Calculated properties

Q: What does HSE06-D3(BJ)//r²SCAN+rVV10 give for the reaction O-InMe(dmp)* + NH3 → O-In(NH2)(dmp)* + CH4 (co-reactant's ligand exchange; following O-H* + InMe2(dmp) → O-InMe(dmp)* + CH4; the grafted In is bonded to one O of the surface; dmp = 3-dimethylaminopropyl) on hydroxylated α-cristobalite SiO2(101) (single silanols, 4.9 OH/nm²) (simulation cell of area 1.63 nm²) (remark: r2SCAN+rVV10 missed its lab check on barriers; a higher saddle may lie on the way)?
A: The E_act (adsorbed reactants → TS) is 1.38 eV and the ΔE‡ relative to separated reactants is 0.67 eV.